We ran PBEsol ΔSCF on r2SCAN+rVV10 geometries on an N atom (in a molecule with no bond to the surface; bonded to 2 C and Si; accepting an H bond from O) of intact adsorbed SiH3(NiPr2) on (101) face of alpha-cristobalite SiO2 carrying 4.9 hydroxyls per square nanometre as single silanols (coverage 0.61 per nm²) (remark: its lab check passed, but had no case like this) and found that its N 1s core-level binding energy (CLBE, from the surface's pre-adsorption vacuum level, aligned to one measured peak) is 404.27 eV.

We ran r2SCAN ΔSCF on r2SCAN+rVV10 geometries on an N atom (in C6H18HfN3; bonded to 2 C and Hf, and to Rh of the surface; one of 2 alike) of the adsorbed product of the step Hf(NMe2)4 → Hf(NMe2)3* + NMe2* on uncovered (111) face of rhodium (coverage 1.01 per nm²) (remark: its lab check passed, but had no case like this; the product may have lower forms) and found that its N 1s core-level binding energy (CLBE, Fermi-level reference, aligned to one measured peak) is 398.48 eV.

When a surface N atom (bonded to 2 H, and to O of the adsorbate; accepting an H bond from N; 0.6 Å above the adsorbate-free surface's top heavy atom) beside reacted atomic O (turned into H2NO (with NH2 from the slab, on Si)) on β-Si3N4 (0001) facet functionalized with NH2 at 6.0/nm² and NH at 6.0/nm² (coverage 0.67 per nm²) is calculated with r2SCAN ΔSCF on r2SCAN+rVV10 geometries (remark: its lab check passed, but had no case like this; other products may be lower; less sure, as electrons probably drifted into a level that the hole pulls down), the N 1s core-level binding energy (CLBE, from the surface's pre-adsorption vacuum level, aligned to one measured peak) is 404.69 eV, the N 1s chemical shift referenced to the substrate's own N 1s line is 4.27 eV and the final-state contribution to the N 1s core-level shift relative to the substrate peak is 1.13 eV.

When an N atom (in C4H12NSi; bonded to 2 C and Si, and to Al of the surface) of reacted SiMe2(NMe2)2 (split into C4H12NSi (on Al and N) and C2H6N (on Al)) on clean AlN(10-10) surface (coverage 1.08 per nm²) is calculated with PBEsol ΔSCF on r2SCAN+rVV10 geometries (remark: its lab check passed, but had no case like this; other products may be lower), the N 1s core-level binding energy (CLBE, from the surface's pre-adsorption vacuum level, aligned to one measured peak) is 404.70 eV and the N 1s chemical shift referenced to the substrate's own N 1s line is 3.34 eV.

We ran RPBE ΔSCF on r2SCAN+rVV10 geometries on a surface N atom (bonded to 5 Ti, and to Si of the adsorbate; level with the adsorbate-free surface's top heavy atom) beside intact adsorbed Si2H6 on clean TiN(100) surface (coverage 0.86 per nm²) (remark: its lab check passed, but had no case like this) and found that its N 1s core-level binding energy (CLBE, Fermi-level reference, aligned to one measured peak) is 397.45 eV and its N 1s chemical shift referenced to the substrate's own N 1s line is 0.23 eV.

We ran r2SCAN ΔSCF on r2SCAN+rVV10 geometries on an N atom (in C6H18HfN3; bonded to 2 C and Hf; one of 2 alike) of the adsorbed product of the step O-H* + Hf(NMe2)4 → O-Hf(NMe2)3* + HNMe2 on hydroxylated β-Ga2O3(010), with 5.8 terminal OH and 5.8 bridging OH per nm² (coverage 0.73 per nm²) (remark: its lab check passed, but had no case like this; the product may have lower forms) and found that its N 1s core-level binding energy (CLBE, from the surface's pre-adsorption vacuum level, aligned to one measured peak) is 402.04 eV.

When an N atom (in C6H17N3Si; bonded to 2 C and Si) of reacted SiH(NMe2)3 (split into C6H18N3Si (on W) and H (on W)) on uncovered (110) face of tungsten (coverage 0.88 per nm²) is calculated with r2SCAN ΔSCF on r2SCAN+rVV10 geometries (remark: its lab check passed, but had no case like this; other products may be lower; the hole is probably overscreened in this small cell), the N 1s core-level binding energy (CLBE, Fermi-level reference, aligned to one measured peak) is 398.52 eV.

When an N atom (bonded to 3 H, and to Ru of the surface) of intact adsorbed NH3 on uncovered (0001) face of ruthenium (coverage 0.99 per nm²) is calculated with PBEsol ΔSCF on r2SCAN+rVV10 geometries, the N 1s core-level binding energy (CLBE, Fermi-level reference, aligned to one measured peak) is 399.86 eV.

We ran r2SCAN ΔSCF on r2SCAN+rVV10 geometries on an N atom (in C9H17HfN2; bonded to 2 C and Hf) of the adsorbed product of the step HfCp(NMe2)3 → Hf(C5H5)(NMe2)2* + NMe2* on bare Si(100) in the p(2×2) buckled-dimer reconstruction (coverage 0.85 per nm²) (remark: its lab check passed, but had no case like this; the product may have lower forms) and found that its N 1s core-level binding energy (CLBE, from the surface's pre-adsorption vacuum level, aligned to one measured peak) is 403.49 eV.

When an N atom (bonded to 2 C and Y; one of 6 alike) of gaseous tris(N,N'-diisopropylformamidinato)yttrium (Y(iPr-fmd)3) (isolated molecule) is calculated with PBEsol ΔSCF on r2SCAN+rVV10 geometries (remark: its lab check passed, but lacked some of these elements), the N 1s binding energy (referenced to the vacuum level, calibrated to one measured line) is 402.89 eV and the shift in N 1s core ionisation energy relative to nitrogen attached to 3 H in NH3 gas is -2.63 eV.

When an N atom (bonded to 2 C and Si, and to Co of the surface) of intact adsorbed SiMe3(NMe2) on uncovered (0001) face of cobalt (coverage 1.19 per nm²) is calculated with RPBE ΔSCF on r2SCAN+rVV10 geometries (remark: its lab check passed, but had no case like this), the N 1s core-level binding energy (CLBE, Fermi-level reference, aligned to one measured peak) is 399.18 eV.

When an N atom (bonded to 2 C and Hf, and to Hf of the surface; N-C 1.47 to 1.48 Å, N-Hf 2.30 Å, N-surface Hf 2.45 Å) of intact adsorbed Hf(NMe2)4 on fluorinated monoclinic HfO2(-111) surface (18.3 F/nm²) (coverage 0.76 per nm²) is calculated with PBEsol ΔSCF on r2SCAN+rVV10 geometries (remark: its lab check passed, but had no case like this; the surface is metastable, as it has a lower form; a bond of the surface opens), the N 1s core-level binding energy (CLBE, from the surface's pre-adsorption vacuum level, aligned to one measured peak) is 404.95 eV.